Computed values

We ran DFT-PBEsol on Ba₂SrZn in #35 (remark: doubtful: it relaxed to a cell whose proportions differ from the given one's by over 8%) and found that its density of states within about 0.4 eV of the Fermi level is 1.177 states/eV per atom.
We ran TASK on YSc₂AlN₄ in #47 and found that its hole mass (harmonic mean over directions) is 0.415 m_e.